* tetragonal La11CeAu12Bi16 [P-4]: HSEsol computed band gap 0.98 eV